Calculated properties

Task: estimate the DFT-PBEsol result for the (110) facet of schiavinatoite (BNbO4) (8.8 Å thick layer).
Answer: surface energy per unit area 1.47 J m-2

Task: estimate the DFT-PBEsol result for Heusler TiFe2Sn(110) surface (6.3 Å thick layer) (remark: doubtful).
Answer: average nearest-neighbor distance ⟨dNN⟩ 2.484 Å, z_max − z_min of the slab's atomic positions 4.734 Å and shortest nearest-neighbor distance 2.421 Å

Q: What does DFT-r2SCAN give for Y3TiCd5Si6 [P31m] (remark: doubtful: it includes the strain energy of another functional's geometry)?
A: The formation energy per atom is -0.30 eV per atom.

Q: What does DFT-HSE06 give for PtF4 [Fdd2]?
A: The calculated minimum direct band gap is 3.248 eV.